According to MACE-MPA-0 (machine-learned potential), rhombohedral Ni₄CaSb₂ [R-3m, #166] has a volume of 17.2 Å³/atom.
According to r2SCAN, orthorhombic TaHf₂VSi₄ [Pmmm, #47] (under 12 GPa pressure) has a volume of 14.7 Å³/atom.
At the r2SCAN level, BAlPSb [Fmm2] shows a volume of 19.3 Å³/atom.
According to EAM (force field), PtAu5 [C2/m] has a volume of 16.6 Å³/atom.